Simulation summary

Calculations on a free-standing (110) slab, 2.27 nm thick, of RuSi (ruthenium monosilicide) [Pm-3m, cubic] (11 atomic layers, 300 K, current along [001], by projection on atomic spheres) with DFT (r2SCAN) yield a relative contribution of atomic layer 1 from the top (ruthenium and silicon) to the ballistic conductance of 17.7 %, a relative contribution of atomic layer 2 from the top (ruthenium and silicon) to the ballistic conductance of 8.4 %, a relative contribution of atomic layer 3 from the top (ruthenium and silicon) to the ballistic conductance of 8.0 %, a relative contribution of atomic layer 4 from the top (ruthenium and silicon) to the ballistic conductance of 6.6 %, a relative contribution of atomic layer 5 from the top (ruthenium and silicon) to the ballistic conductance of 6.2 % and a relative contribution of atomic layer 6 from the top (ruthenium and silicon) to the ballistic conductance of 6.2 %.
Calculations on a free-standing (111) slab, 3.1 nm thick, of TiSi₂ (titanium disilicide) [Fddd, orthorhombic] (with a the shortest axis and c the longest, 50 atomic layers, both faces Si-terminated and cut 0.28 Å above the next Si layer, 300 K, current along [1-10], by projection on atomic spheres) with DFT (r2SCAN) (remark: partly reconstructed from the ideal cut) yield a G_layer/G_total (ballistic, layer 25 from the top, Si) of 0.5 %.
With DFT (r2SCAN), we obtain for a free-standing (100) slab, 1.95 nm thick, of AlOs [Pm-3m, cubic] (13 atomic layers, both faces Al-terminated, 300 K, current along [010], by projection on atomic spheres) a G_layer/G_total (ballistic, layer 1 from the top, Al) of 0.6 %, a G_layer/G_total (ballistic, layer 2 from the top, Os) of 11.5 %, a G_layer/G_total (ballistic, layer 3 from the top, Al) of 0.4 %, a G_layer/G_total (ballistic, layer 4 from the top, Os) of 17.9 %, a G_layer/G_total (ballistic, layer 5 from the top, Al) of 0.5 % and a G_layer/G_total (ballistic, layer 6 from the top, Os) of 18.9 %.
With DFT (r2SCAN), we obtain for a free-standing 0.59 nm thick (101) film of MoSi2 [I4/mmm] (6 atomic layers, both faces Si-terminated and cut 0.99 Å above the next Mo layer, with 7.4 N atoms/nm² adsorbed in an ordered layer on the top face, 300 K, current along [010], by projection on atomic spheres) (remark: partly reconstructed from the ideal cut; magnetic here, unlike the bulk, perhaps spuriously; functionals differ widely on its moments) a fraction of the ballistic conductance carried by the adsorbed N atoms of 6.0 %, a G_layer/G_total (ballistic, layer 1 from the top, Si) of 2.6 %, a G_layer/G_total (ballistic, layer 2 from the top, Mo) of 49.8 %, a G_layer/G_total (ballistic, layer 3 from the top, Si) of 3.1 %, a G_layer/G_total (ballistic, layer 4 from the top, Si) of 2.2 % and a G_layer/G_total (ballistic, layer 5 from the top, Mo) of 27.4 %.